Calculated properties

Within r2SCAN meta-GGA, Y2PtP (space group Amm2) (using the Ca2PtP cell parameters) is found to have a DOS near E_F (about ±0.2 eV) of 0.429 states/eV per atom, a ⟨v_F⟩ of 3.869 10⁵ m/s, a Drude plasma energy ħω_p averaged over directions of 2.925 eV and a ρ_0λ averaged over transport directions of 25.48 10⁻¹⁶ Ω m².
Within AM05, Y2MoAl3 (space group R-3m) (on the lattice of Sc2MoAl3) is found to have a DOS near E_F (about ±0.2 eV) of 0.690 states/eV per atom.